First-principles data

SiPBr (space group Ima2), +2% uniaxial strain along [001]
functional: PBE+D3(BJ)
energy relative to the unstrained cell: 0.330 meV/atom
uniaxial stress, positive in tension: 0.215 GPa

TaWS2Se2, freestanding sheet, uniaxial strain of +1.6% in the sheet plane, transverse to the shortest primitive vector
functional: PET-OMat-S (machine-learned potential)
energy relative to the unstrained cell: 2.086 meV/atom
uniaxial stress, positive in tension: 1.313 N/m

gamma-GaSe (space group R3m), ε_biax = +1% in the (0001) plane
functional: PBE+D3(BJ)
energy relative to the unstrained cell: 1.453 meV/atom
mean in-plane stress, positive in tension: 1.060 GPa

ordered Hg0.25Zn0.75S (space group P-4m2), ε_biax = +2.4% in the (001) plane
functional: PBE+D3(BJ)
energy relative to the unstrained cell: 5.096 meV/atom
mean in-plane stress, positive in tension: 1.563 GPa

ordered In0.5Ga0.5Se (space group P3m1), uniaxial strain ε = +1.5% along [11-20]
functional: PET-MAD-S 1.6+D3(BJ) (machine-learned potential)
energy relative to the unstrained cell: 1.200 meV/atom
uniaxial stress, positive in tension: 0.991 GPa

Sn5Ge (space group F222), ε_biax = -2% in the (001) plane
functional: PET-OMAD-S (machine-learned potential)
energy relative to the unstrained cell: 5.411 meV/atom
mean in-plane stress, positive in tension: -1.715 GPa

LiBi8InTe14 (space group P2/m), -4.5% uniaxial strain along [010], other dimensions held
functional: PBE+D3(BJ)
energy relative to the unstrained cell: 16.40 meV/atom
uniaxial stress, positive in tension: -3.601 GPa

Ti3VO8 (space group Cmmm), ε_biax = -1.2% in the (001) plane
functional: MACE-MPA-0 (machine-learned potential)
energy relative to the unstrained cell: 2.678 meV/atom
mean in-plane stress, positive in tension: -3.432 GPa

B2AsSb (space group P-4m2), (001)-plane biaxial strain: +2%, cell clamped out of plane
functional: DFT (PBE)
energy relative to the unstrained cell: 9.819 meV/atom
mean in-plane stress, positive in tension: 4.976 GPa

AgCrSeTe (space group R3m), +3% biaxial strain in the (0001) plane
functional: SevenNet-0 (machine-learned potential)
energy relative to the unstrained cell: 9.680 meV/atom
mean in-plane stress, positive in tension: 2.085 GPa

Sn2Ge3Se2Te3 (space group Cm), ε_biax = -1.5% in the (001) plane
functional: DFT (PBEsol)
energy relative to the unstrained cell: 3.493 meV/atom
mean in-plane stress, positive in tension: -1.340 GPa

ordered Ta0.5Nb0.5Co3 (space group P4/mmm), under +0.75% shear between [110] and [001]
functional: DFT (PBE)
energy relative to the unstrained cell: 0.357 meV/atom
shear stress: 1.260 GPa